4H-silicon carbide, Mn-for-Si substitution (MnSi), 4H polytype, charge 0, spin 3/2, on the hexagonal site of Si, about C3v symmetry, nucleus: Si with 4 C at 1.85 to 1.89 Å, 3.09 Å from the atom with the most spin, mean of 3 alike | r2SCAN on HSE06 geometries (remark: may be spin-contaminated; the isotropic part lacks core polarization) | ²⁹Si a_iso: -2.65 MHz | anisotropic HF interaction constant b for ²⁹Si (defined by A∥ = a + 2b): -0.49 MHz
the gas-phase dissociative electron attachment e⁻ + RhH(PF3)2 → RhH(PF3) + PF3⁻ | PBE0-D3(BJ)//ωB97X-D3(BJ) (remark: not checked against measurements) | reaction threshold energy from thermochemistry at 0 K: 1.80 eV
isolated neutral Ge–Au atom pair, lowest state found, referenced to the free atoms | scalar-relativistic r2SCAN (remark: not checked against measurements) | energy relative to the separated atoms at R = 0.8 Å: 527.0 eV | energy relative to the separated atoms at R = 0.9 Å: 325.2 eV | energy relative to the separated atoms at R = 1 Å: 203.8 eV | energy relative to the separated atoms at R = 1.1 Å: 127.0 eV | energy relative to the separated atoms at R = 1.2 Å: 79.01 eV | energy relative to the separated atoms at R = 1.3 Å: 48.50 eV
sapphire (alumina), interstitial N atom (N_i), charge +1, spin 1, about C1 symmetry, nucleus: O with 4 Al at 1.84 to 2.01 Å, 2.57 Å from the atom with the most spin | HSE06 (remark: a lower, rearranged state exists; the ground state is unsure) | ¹⁷O A-tensor eigenvalue of smallest magnitude: -3.45 MHz | ¹⁷O HFC principal value Aii (second largest in magnitude): -3.51 MHz | largest-magnitude principal value of the ¹⁷O hyperfine tensor: -13.1 MHz | core-polarization contribution to the ¹⁷O isotropic hyperfine coupling constant: 2.32 MHz